First-principles data

Calculations on the Pt interstitial in ZrO2 [Pca21] with DD-RSH-CAM (remark: a lower state may be missing; the guest may have taken a host atom's site; spin-orbit coupling matters here, and is left out; less sure for a partly filled d or f shell; the carriers may be the host's own; a charge may not be stable; this method missed its lab check) yield an E(2−/4−) - E_VBM of 5.80 eV and an E_CBM - E(2−/4−) of 0.67 eV.
Calculations on an extra In atom in silicon-rich hydrogenated amorphous silicon nitride (SiN:H) with 13% H (mean over cells' lowest sites) with DFT-r2SCAN (remark: not checked against measurements; the glass is a bond-switching model; charge or spin leaves the guest in some cells) yield an E(1+/0) - E_VBM of 1.75 eV.
With DFT-HSE06, we obtain for an Os-for-Hf substitution in monoclinic HfO2 [P21/c] (spin state with total moment 0 μB for defect charge -2 and 1 μB for defect charge -3) (remark: one charge is never the lowest (negative U)) an E(2−/3−) - E_VBM of 5.05 eV and an E_CBM - E(2−/3−) of 0.67 eV.
With DD-RSH-CAM, we obtain for a H-for-Se substitution in 2H-WSe2 [P63/mmc] (remark: this method missed its lab check) an E(1+/0) - E_VBM of 0.43 eV, an E_CBM - E(1+/0) of 1.08 eV, an E(0/1−) - E_VBM of 1.03 eV and an E_CBM - E(0/1−) of 0.48 eV.
With DD-RSH-CAM, we obtain for the C interstitial in cristobalite-like GeSe2 [I-42d] (remark: a lower state may be missing; this method missed its lab check) an E(2+/0) - E_VBM of 0.66 eV, an E_CBM - E(2+/0) of 2.22 eV, an E(0/1−) - E_VBM of 2.18 eV, an E_CBM - E(0/1−) of 0.70 eV, an E(1−/2−) - E_VBM of 2.48 eV and an E_CBM - E(1−/2−) of 0.40 eV.
With DD-r2SCAN, we obtain for a vacancy of Si next to interstitial H in diamond cubic Si [Fd-3m] (net spin 0 μB at charge +1 and 1 μB at charge 0) an E(1+/0) - E_VBM of 0.17 eV and an E_CBM - E(1+/0) of 0.98 eV.
Calculations on the Sn_B–H_ad complex in free-standing monolayer h-BN with DFT-HSE06 (remark: such values missed their lab check) yield an E(1+/0) - E_VBM of -0.53 eV, a CTL (+1/0) w.r.t. vacuum of -7.09 eV, an E(0/1−) - E_VBM of 4.90 eV and a CTL (0/-1) w.r.t. vacuum of -1.67 eV.
Calculations on O_i in a-InGaZnO4 (quench rate 270 K/ps) (at a site where it rests at charge 0 as a peroxide ion, with O bonded to Zn at 2.00 Å, In at 2.07 Å, Ga at 2.30 Å, and O bonded to Ga at 1.95 Å, In at 2.31 Å, In at 2.56 Å) with DFT-r2SCAN (remark: a learned potential made the glass; not checked against measurements, and a related check on crystals missed; one site in one model; includes a lasting rearrangement of the glass) yield an E(0/2−) - E_VBM of 0.55 eV.
Calculations on Bi substitutional at the S site of freestanding single-layer 1T-HfS2 with DFT-HSE06 (remark: such values missed their lab check) yield an E(2+/1+) - E_VBM of 0.77 eV, an E_CBM - E(2+/1+) of 1.41 eV, a CTL (+2/+1) w.r.t. vacuum of -6.29 eV, an E(1+/0) - E_VBM of 1.39 eV, an E_CBM - E(1+/0) of 0.79 eV and a CTL (+1/0) w.r.t. vacuum of -5.67 eV.
Calculations on an Au-for-Si substitution in 4H-SiC (at a hexagonal (h) Si lattice site, total spin moment 3 μB in the 0 charge state and 2 μB in the -1 charge state) with DD-r2SCAN yield an E(0/1−) - E_VBM of 1.73 eV and an E_CBM - E(0/1−) of 1.78 eV.
With DD-RSH-CAM, we obtain for an In-for-Si substitution in Si2CN4 [Aea2] (remark: a lower state may be missing; the carriers may be the host's own; a charge may not be stable; this method missed its lab check) an E(1−/3−) - E_VBM of 6.43 eV and an E_CBM - E(1−/3−) of 1.04 eV.
Calculations on a single-atom O adsorbate on free-standing puckered SnS monolayer with rev-vdW-DF2 (remark: one charge is never the lowest in HSE06 (negative U); an unsure charge correction; its spin or shape changed in this method; such values missed their lab check) yield an E(1−/2−) - E_VBM of 1.08 eV, an E_CBM - E(1−/2−) of 0.42 eV and a CTL (-1/-2) w.r.t. vacuum of -3.71 eV.
With DFT-r2SCAN, we obtain for B on Ga's site next to interstitial N in wurtzite GaN [P63mc] (in its lowest form at each charge) (remark: not checked against measurements) an E(0/1−) - E_VBM of 1.90 eV, a pressure coefficient of the energy separation from the VBM up to the (0/-1) level of 3 meV/GPa and a shift per unit pressure of the (0/-1) trap depth measured from the conduction band edge, E_C − E_T of 33 meV/GPa.
Calculations on the W interstitial in ferroelectric LiNbO3 [R3c] with DD-RSH-CAM (remark: a lower state may be missing; spin-orbit coupling matters here, and is left out; less sure for a partly filled d or f shell; the guest may have taken a host atom's site; this method missed its lab check) yield an E(5+/3+) - E_VBM of 4.38 eV, an E_CBM - E(5+/3+) of 1.91 eV, an E(3+/1+) - E_VBM of 4.85 eV and an E_CBM - E(3+/1+) of 1.44 eV.
With DFT-HSE06, we obtain for C on N's site next to Ti on Al's site in wurtzite AlN [P63mc] (in its lowest form at each charge) (remark: its two charges lie on unlike sites or axes; not checked against measurements) an E(0/1−) - E_VBM of 4.69 eV, a pressure coefficient of the energy separation from the VBM up to the (0/-1) level of 19 meV/GPa and a shift per unit pressure of the (0/-1) trap depth measured from the conduction band edge, E_C − E_T of 25 meV/GPa.
With dielectric-dependent range-separated hybrid r2SCAN, we obtain for substitutional defect Mo_Te in an unsupported 2H-MoTe2 sheet one monolayer thick (remark: such values missed their lab check) an E(0/1−) - E_VBM of 1.19 eV, an E_CBM - E(0/1−) of 0.71 eV and a CTL (0/-1) w.r.t. vacuum of -4.21 eV.
With rev-vdW-DF2, we obtain for substitutional defect Y_S in an unsupported 2H-WS2 sheet one monolayer thick (remark: such values missed their lab check) an E(1+/0) - E_VBM of 0.31 eV, an E_CBM - E(1+/0) of 1.55 eV, a CTL (+1/0) w.r.t. vacuum of -5.62 eV, an E(0/1−) - E_VBM of 1.46 eV, an E_CBM - E(0/1−) of 0.40 eV and a CTL (0/-1) w.r.t. vacuum of -4.47 eV.
Calculations on a N-for-O substitution paired with a vacant Y site in C-type Y2O3 (most favourable atomic arrangement for each defect charge) with DFT-HSE06 (remark: not checked against measurements) yield an E(2+/1+) - E_VBM of 2.19 eV, a pressure coefficient of the energy separation from the VBM up to the (+2/+1) level of -22 meV/GPa and a shift per unit pressure of the (+2/+1) trap depth measured from the conduction band edge, E_C − E_T of 51 meV/GPa.
With r2SCAN with HSE06 band edges + a hydrogenic model with r2SCAN's band mass, we obtain for Sn on Ga's site in alpha-Ga2O3 [R-3c] (remark: the host's gap may be too narrow; this method missed its lab check) an E(1+/0) - E_VBM of 4.62 eV and an E_CBM - E(1+/0) of 0.02 eV. Measurements on Ga2O3 (β, C2/m) find a defect level below the conduction band of 10 meV (for Sn, donor, activation energy).
Calculations on an adatom of Mo on free-standing monolayer MoS2 (2H) under 2% biaxial compression with r2SCAN+rVV10 + SOC (remark: the same atoms are lower as another defect; such values missed their lab check) yield an E(1+/0) - E_VBM of 1.03 eV, an E_CBM - E(1+/0) of 0.90 eV, a CTL (+1/0) w.r.t. vacuum of -5.00 eV, an E(0/1−) - E_VBM of 1.91 eV, an E_CBM - E(0/1−) of 0.01 eV and a CTL (0/-1) w.r.t. vacuum of -4.12 eV.
Calculations on the O interstitial paired with the O interstitial in β-Si3N4 (most favourable atomic arrangement for each defect charge) with DD-r2SCAN (remark: not checked against measurements) yield an E(1−/2−) - E_VBM of 3.15 eV, a pressure coefficient of the energy separation from the VBM up to the (-1/-2) level of -1 meV/GPa and a shift per unit pressure of the (-1/-2) trap depth measured from the conduction band edge, E_C − E_T of 15 meV/GPa.
With dielectric-dependent range-separated hybrid r2SCAN, we obtain for substitutional defect Hf_Mo in an unsupported 2H-MoSe2 sheet one monolayer thick (remark: such values missed their lab check) an E(1+/0) - E_VBM of 0.25 eV, an E_CBM - E(1+/0) of 2.19 eV, a CTL (+1/0) w.r.t. vacuum of -5.74 eV, an E(0/1−) - E_VBM of 1.02 eV, an E_CBM - E(0/1−) of 1.42 eV and a CTL (0/-1) w.r.t. vacuum of -4.97 eV.
Calculations on a Zr-for-Al substitution in Al7BN8 [Cm] (ordered alloy, Wyckoff position 4b, coordinated by 4 N at an average distance of 1.90 Å) with DD-RSH-CAM (remark: less sure for a partly filled d or f shell; this method missed its lab check) yield an E(1+/0) - E_VBM of 4.24 eV, an E_CBM - E(1+/0) of 1.67 eV, an E(0/1−) - E_VBM of 4.71 eV and an E_CBM - E(0/1−) of 1.21 eV.
With DD-PBE0 on r2SCAN geometries, we obtain for an excess Sc atom in non-crystalline Si3N4 (lowest-energy site per supercell, averaged over supercells) (remark: not checked against measurements; a learned potential made the glass; the guest binds to a flaw of the glass in some cells) an E(3+/1+) - E_VBM of 1.90 eV.
With PBEsol on r2SCAN geometries, we obtain for an added Cu atom in a-SiCN:H (H content 39 at.%) (lowest-energy site per supercell, averaged over supercells) (remark: not checked against measurements; the glass is a bond-switching model; an electronic state is unsure; inside a band) an E(2+/1+) - E_VBM of -0.66 eV.
With G0W0@r2SCAN + r2SCAN relaxation energies, we obtain for an As-for-Si substitution in Si2ON2 [Cmc21] (remark: a charge may not be stable; an unsure finite-size correction; the carriers may be the host's own; the host's gap may be too narrow; not converged with the cell's size; not checked against measurements) an E(3−/4−) - E_VBM of 7.30 eV.
Calculations on a Fe-for-Sb substitution in rhombohedral Sb2Te3 with r2SCAN+rVV10 with HSE06 band edges (remark: an unsure finite-size correction; spin-orbit coupling matters here, and is left out; less sure for a partly filled d or f shell; this method missed its lab check) yield an E(0/1−) - E_VBM of 0.00 eV and an E_CBM - E(0/1−) of 0.43 eV.
Calculations on a Pt-for-Si substitution in zinc blende Si0.5Ge0.5 (chemically ordered alloy, most stable configuration at every charge state) with DD-r2SCAN (remark: the same atoms are lower as another defect; the spin is unsure; not checked against measurements) yield an E(0/1−) - E_VBM of 0.74 eV, a pressure coefficient of the energy separation from the VBM up to the (0/-1) level of 4 meV/GPa and a shift per unit pressure of the (0/-1) trap depth measured from the conduction band edge, E_C − E_T of -20 meV/GPa.
Calculations on Br on Se's site in zinc-blende ZnSe [F-43m] with HSE06 + a hydrogenic model with r2SCAN's band mass (remark: the host's gap may be too narrow; this method missed its lab check) yield an E(1+/0) - E_VBM of 2.40 eV and an E_CBM - E(1+/0) of 0.02 eV.
Calculations on a vanadium-for-Ti substitution in anatase TiO2 [I41/amd] with G0W0@r2SCAN + r2SCAN relaxation energies (remark: less sure for a partly filled d or f shell; the host's gap is unsure; not converged with the cell's size; not checked against measurements) yield an E(1+/0) - E_VBM of 2.31 eV.
With DFT-HSE06, we obtain for a Bi-for-In substitution in bixbyite In2O3 [Ia-3] (Wyckoff position 24d, coordinated by 6 O at an average distance of 2.19 Å) (remark: spin-orbit coupling matters here, and is left out; a charge may not be stable; the host's gap may be too narrow) an E(2+/1+) - E_VBM of 1.66 eV, an E_CBM - E(2+/1+) of 0.95 eV, an E(1+/0) - E_VBM of 1.75 eV and an E_CBM - E(1+/0) of 0.86 eV.
With dielectric-dependent range-separated hybrid r2SCAN, we obtain for Sb on Sn's site in free-standing monolayer SnSe (puckered) (remark: one charge is never the lowest in HSE06 (negative U); such values missed their lab check) an E(1+/0) - E_VBM of 1.42 eV, an E_CBM - E(1+/0) of 0.77 eV, a CTL (+1/0) w.r.t. vacuum of -3.67 eV, an E(0/1−) - E_VBM of 1.12 eV, an E_CBM - E(0/1−) of 1.07 eV and a CTL (0/-1) w.r.t. vacuum of -3.96 eV.